{"compound": "BN", "space_group": "Fmm2, orthorhombic", "method": "r2SCAN", "remark": "doubtful: it includes the strain energy of another functional's geometry", "ΔE relative to P63/mmc [meV per atom]": -0.22}